First-principles data

tetragonal Ga2AsSb (P-4m2, #115), biaxially strained by +1.5% in the (001) plane by DFT (PBEsol) -> total energy per atom referenced to zero strain 3.093 meV/atom, mean in-plane stress σ_∥ (positive = tensile) 1.288 GPa
CuF3 (P6322), -2% biaxial strain in the (10-10) plane by BLYP+D3(BJ) -> total energy per atom referenced to zero strain 3.459 meV/atom, mean in-plane stress σ_∥ (positive = tensile) -2.528 GPa
trigonal CMo2 (P-3m1, #164), +1.5% (10-10) biaxial strain, out-of-plane dimension fixed by PET-OMAD-S (machine-learned potential) -> total energy per atom referenced to zero strain 9.977 meV/atom, mean in-plane stress σ_∥ (positive = tensile) 8.401 GPa
Cd2HgS2Te (Imm2), +3% biaxial strain in the (010) plane, other dimensions held by DFT-LDA -> total energy per atom referenced to zero strain 18.41 meV/atom, mean in-plane stress σ_∥ (positive = tensile) 3.379 GPa
trigonal ZrSn2S4Se2 (P3m1, #156), uniaxial strain ε = -3% along [11-20] by optB88-vdW -> total energy per atom referenced to zero strain 7.756 meV/atom, σ (uniaxial, tension positive) -3.453 GPa
trigonal RbLiZnF6 (P312, #149), uniaxial strain ε = -0.75% along [0001] by BEEF-vdW -> total energy per atom referenced to zero strain 0.162 meV/atom, σ (uniaxial, tension positive) -0.159 GPa
Cs3TlF4 (R3m), +2% biaxial strain in the (0001) plane, other dimensions held by PET-MAD-S 1.6 (machine-learned potential) -> total energy per atom referenced to zero strain 3.157 meV/atom, mean in-plane stress σ_∥ (positive = tensile) 0.918 GPa
K2InBiCl6 (R3), +3.38% shear strain between [11-20] and [0001] by DFT (PBEsol) -> total energy per atom referenced to zero strain 0.893 meV/atom, σ_shear 0.254 GPa